Simulation summary

BiAsO3 in Pna21 | HSE06 | calculated band-gap energy 4.04 eV
HfTa2B6 in P6/mmm | PBEsol | formation energy -0.84 eV per atom
Ta2Bi in P4/nmm | rev-vdW-DF2 | theoretical density 14.04 g/cm3 | Fermi-level density of states 0.638 per eV per atom
Ti2Ge in P63/mmc | r2SCAN | theoretical density 5.96 g/cm3 | energy above the convex hull of competing phases 63 meV/atom | atomisation energy per atom 5.02 eV per atom | Fermi-level density of states 0.08 per eV per atom
Sn2Ru8Fe2Ti5Si3 in R-3m, (10-11) surface | r2SCAN+rVV10 | surface formation energy 2.97 J/m^2
BiInF6 in Pmc21 | r2SCAN+rVV10 | magnetic moment per atom 0.00 Bohr magnetons per atom
Ga3TeS2 in Cmcm | HSE06 | magnetic moment per atom 0.00 Bohr magnetons per atom
C15 Co2Ta in Fd-3m | r2SCAN | highest magnetic moment on any atom 1.52 μ_B | saturation magnetic polarisation J_s 0.95 T | abs(P(E_F)) 28 % | energy by which FM order is favored over the best competing order 35.1 meV per magnetic atom
GaAgP2S6 in P21 | r2SCAN+rVV10 | volume 20.6 Å³/atom
Ni2La3Li3Ge in P-62m | r2SCAN | magnetic moment per atom 0.00 Bohr magnetons per atom
ThCaSb2 in R-3m | r2SCAN | shear modulus of elasticity 32 GPa | Young's modulus E 79 GPa
Mo6La3TlO24 in P1 | r2SCANh | calculated E_g (direct) 3.56 eV | calculated E_g^SOC 3.48 eV | theoretical density 5.23 g/cm3 | energy above the convex hull of competing phases 11 meV/atom
Ni3CuTe8 in P-3m1 | LDA | magnetic moment per atom 0.00 Bohr magnetons per atom
Pd2RuLa3Li3 in P-62m, (10-12) surface | r2SCAN+rVV10 | work function Φ 2.77 eV
Al3Pd2Li in P-3m1 | r2SCAN | shear modulus of elasticity 65 GPa | Young's modulus E 167 GPa
Hf5Y4N10 in Cm | r2SCAN | formation energy -1.93 eV per atom
HgBe4Ta2Hf10Si8Te4 in Cmmm | r2SCAN+rVV10 | particle elongation (Gibbs–Wulff construction) 1.04 | flatness of the minimum-surface-energy crystal shape 8.35 | Wulff area fraction of the main facet family 81 % | weighted surface energy γ̄ (Wulff shape) 0.43 J/m^2 | sphericity (Wulff construction) 0.48
Ag35La in P-6m2 | LDA | theoretical density 10.95 g/cm3 | energy above the convex hull of competing phases 39 meV/atom | Fermi-level density of states 0.30 per eV per atom
α-SnS in Pnma, (102) surface | r2SCAN+rVV10 | surface formation energy 0.31 J/m^2
YSe in R3m | r2SCAN | magnetic moment per atom 0.00 Bohr magnetons per atom
Au2Hf3C2 in R-3m, (0001) surface | the study of adsorption in HSE06 (starting from r2SCAN's structures) | HSE06 ΔE_ads(H) 0.27 eV | OH adsorption energy (HSE06) 0.38 eV | difference in adsorption energy (H minus OH) at the HSE06 level -0.11 eV
Ti3Sc3C4 in P-3m1 | r2SCAN | bulk elastic modulus 134 GPa
ErHoB8 in Cmmm | r2SCAN+rVV10 | bulk elastic modulus 190 GPa
AlP in Pbca, gap: HSE06, wavelength: 589, thickness: 500 | r2SCAN with independent particles and HSE06's gap | polarization anisotropy of the absorption onset 0.20 eV | α(589 nm) 0.00 per μm | maximum theoretical power conversion efficiency (PCE) of a solar absorber layer 500 nm thick 1.5 % | independent-particle electronic dielectric constant 7.22 | Abbe number V_d 12.6 [lab value: AlP (zincblende, F-43m): electronic permittivity = 7.6 (300 K)]